According to PBEsol, PdPtSi2 in Pmn21 ((100) biaxial strain, ε = +2.4%) has a lattice parameter along the a axis of 3.428 Å, a unit-cell parameter b of 5.694 Å, a unit-cell parameter c of 6.151 Å, a mass density of 9.893 g/cc, an average nearest-neighbour interatomic distance of 2.449 Å and a shortest bond length from Si to its first coordination sphere of 2.443 Å.

According to r2SCAN, Ga5AlN5Sb in Cm (remark: doubtful) has a mean density of states in a window of roughly ±0.4 eV centred on EF of 0.102 states/eV per atom.

At the r2SCAN level, CuZrSiAs in P4/nmm ((001) biaxial strain, ε = +1%) shows a strain component in the direction normal to (001) of -0.934 %.

According to PBEsol, a 2D sheet of GaAlAu2Se2Te2 (using the In2AlGaSe2Te2 cell parameters) has a calculated band gap of 0.00 eV.